DFT results

Within r²SCAN+rVV10, the reaction Ru(EtCp)2 → C14H17Ru* + H* (by C-H scission; Ru(EtCp)2 = bis(ethylcyclopentadienyl)ruthenium) at a full inhibitor layer of (dimethylamino)trimethylsilane (bound by SiMe3(NMe2) → SiC5H14N* + ½ H2; 1.9 per nm²), less one molecule per cell, on bare ruthenium(0001) (surface cell area 1.57 nm²) (remark: an unconfirmed saddle) is found to have a reacting C-H distance at the transition state of 1.40 Å, a reacting H-Ru distance at the transition state of 1.73 Å and a reacting C-Ru distance at the transition state of 2.20 Å.